Calculated properties

Crystal	Case	Theory	Remark	Result
(101)-oriented α-cristobalite SiO2 with a single-silanol surface concentration of 4.9 × 10¹⁴ cm⁻²	surface O atom (bonded to H and Si, and to Mg of the adsorbate; donating an H bond to Cl; level with the adsorbate-free surface's top heavy atom; one of 2 alike) beside the adsorbed product of the step Mg-O-H* + HfCl4 → Mg-O-HfCl3* + HCl (earlier: MgCp2 binds at O-H and loses Cp as CpH, then H2O replaces the grafted group's Cp with OH, releasing CpH), areal coverage of 0.61 per square nanometer	PBEsol ΔSCF on r2SCAN+rVV10 geometries	its lab check passed, but had no case like this; the product may have lower forms	E_B(O 1s) (adsorbate-free surface E_vac = 0, calibrated to one experimental line) 539.02 eV; O 1s binding energy shift relative to the substrate peak 1.08 eV
OH-terminated m-HfO2(-111) (terminal OH: 2.3 nm⁻², bridging OH: 2.3 nm⁻²)	surface O atom (bonded to Hf, and to Si of the adsorbate; accepting an H bond from O; level with the adsorbate-free surface's top heavy atom) beside the adsorbed product of the step O-H* + Si(OEt)4 → O-Si(OEt)3* + EtOH, areal coverage of 0.76 per square nanometer	r2SCAN ΔSCF on r2SCAN+rVV10 geometries	its lab check passed, but had no case like this; the product may have lower forms	E_B(O 1s) (adsorbate-free surface E_vac = 0, calibrated to one experimental line) 535.18 eV; O 1s binding energy shift relative to the substrate peak -0.02 eV; initial-state O 1s chemical shift referenced to the substrate signal -0.64 eV; core-hole screening contribution to the O 1s BE shift relative to the substrate signal 0.62 eV